Computed values

At the a fit to the RPA's screening (on r²SCAN's bands) level, MgGa₂Te₄ in No. 82 shows an inverse screening length μ of 1.12 Å⁻¹.
According to r2SCAN meta-GGA, RbAgCuVTe₄ in No. 40 has an E_f of -0.51 eV per atom.
According to r2SCAN meta-GGA, the (213̄1) surface plane of Ac₃AsSe₃ in No. 161 (remark: may be polar) has a surface energy per unit area of 0.81 J/m².
According to HSEsol, Sr7HgSc16Se32 in C2/m has an E_f of -1.97 eV per atom.
At the HSE06 hybrid DFT level, NbO(PO₄) in No. 19 shows a calculated energy band gap of 4.29 eV.
According to HSE06 hybrid DFT, SrGd₁₁Cu₃ZrO₂₄ in No. 1 has an E_f of -2.90 eV per atom.
At the the study of doping limits (r²SCAN+rVV10, against HSE06's band edges) level, Hg₅Cd₁₁P₃₂ in No. 1 shows a p-type dopability limit above the valence band edge of -0.63 eV and an n-type doping limit (E_CBM − EF) of 0.15 eV.
According to r2SCAN meta-GGA, the (011̄2) surface plane of KTh₂Te₃ in No. 164 has a work function φ of 2.82 eV.
According to r2SCAN meta-GGA, NaBaZrSbO6 in P42/mmc has a shear modulus of 102 GPa and an E of 255 GPa.
According to r²SCAN+rVV10, the (100) surface plane of Al₄Ge₃Sb₄SiO₂₄ in No. 25 has a semilocal IP of 8.33 eV and a semi-local DFT electron affinity (EA) of 5.36 eV.
According to HSE06 hybrid DFT, RuTeS in No. 61 has a calculated energy band gap of 1.36 eV.
According to r²SCANh, PtTa7Nb7WO40 in Cm has a calculated energy band gap of 3.22 eV.
At the rev-vdW-DF2 level, KAgS in No. 129 shows a mean atomic volume of 23.2 Å3/atom.
According to the study of a defect (r²SCAN, against HSE06's band edges, with one trapped carrier's self-interaction removed), P_S in Cu₂CdSiS₄ in No. 121 has a ΔHf of the defect at EF = E_VBM + Eg/2 in its most favorable growth limit of 0.73 eV.
At the r2SCAN meta-GGA level, LiCa₃FeO₆ in No. 167 shows an E_f of -2.57 eV per atom.
At the r2SCAN meta-GGA level, the (213̄0) surface plane of HfTi₂ in No. 191 shows a work function φ of 3.98 eV.
At the a learned potential, on slabs that it relaxed and DFT didn't level, Hf₂B₃Sb in No. 164 shows an average surface energy of the equilibrium crystal shape from slabs relaxed with a machine-learned potential rather than DFT of 0.55 J/m², a Wulff area fraction of the main facet family from slabs relaxed with a machine-learning potential but not with DFT of 85 %, a flatness of the Wulff polyhedron based on surface slabs relaxed only with a machine-learned force field of 10.35, an elongation of the Wulff construction from slabs optimized with a machine learning interatomic potential but not with DFT of 1 and an ECS sphericity from MLFF-relaxed slabs without DFT relaxation of 0.44.
According to HSE06 hybrid DFT, RbYTi2O6 in P4/mmm has a calculated minimum vertical gap between the valence and conduction bands of 4.29 eV.
According to r2SCAN meta-GGA, Fe₃CuAl₄ in No. 123 has a mean atomic volume of 12.7 Å3/atom.
According to r²SCAN+rVV10, the (101̄7) surface plane of Li₄MgSi₂ in No. 166 has a work function φ of 3.18 eV.
According to r2SCAN meta-GGA, the (011) surface of Li5AlO4 in Pmmn has a surface energy per unit area of 0.91 J/m².
At the r2SCAN meta-GGA level, NaBa₂AlO₄ in No. 36 shows an E_f of -2.75 eV per atom.
According to r2SCAN meta-GGA, the (021) surface plane of Mg₅Zn₁₁O(OH)₁₅F₁₅ in No. 1 has a surface energy per unit area of 0.49 J/m².
At the r²SCAN+rVV10 level, BeCO3 in R-3 shows a mass per unit volume of 1.88 g cm⁻³, a formation energy with respect to competing phases of 68 meV atom⁻¹ and a cohesive energy Ec of 6.03 eV per atom.
According to r2SCAN meta-GGA, Dy₂Ni₄H in No. 44 has an E_f of -0.38 eV per atom.
According to HSE06 hybrid DFT, MgAl4As4Te in Pca21 has a calculated minimum vertical gap between the valence and conduction bands of 2.30 eV and a calculated band gap in the presence of spin-orbit coupling of 2.18 eV.
At the r²SCAN's harmonic phonons, and in part a learned potential's expansion of a structure that it relaxed and DFT didn't level, Ba₃PO₂N₂H in No. 15 shows a zero-point renormalization of the band gap (r2SCAN phonons) of -417 meV, a band-gap shift ΔEg at 300 K from the static-lattice value, using r2SCAN phonons of -598 meV and a temperature coefficient of the bandgap dE_g/dT around 300 K using r2SCAN phonons of -0.933 meV/K.
According to r²SCAN+U+rVV10, RbMoReO₇ in No. 36 has an E_f of -1.98 eV per atom.
At the r2SCAN meta-GGA level, bcc Cr (nonmagnetic calculation) shows a mass per unit volume of 7.63 g cm⁻³, a cohesive energy Ec of 3.23 eV per atom and a total DOS at the Fermi energy of 0.585 per eV per atom. In experiments on Cr (Im-3m), the cohesive energy is 397 kJ/mol (atomization energy). In experiments on Cr (bcc, Im-3m), the density is 7.14 g/cm³ (polycrystal, 293 K).
At the r2SCAN meta-GGA level, zircon-type TaBO₄ shows a mode-averaged longitudinal polar-optical phonon energy of 95 meV.
At the HSE06 hybrid DFT level, KAgCuNbSe₄ in No. 40 shows a calculated energy band gap of 2.17 eV.
At the r2SCAN meta-GGA level, the (100) surface plane of Ag₇(SeO₃)₄ in No. 1 (slab: large) shows a ΔE_OCH₃* (r2SCAN) of 0.68 eV.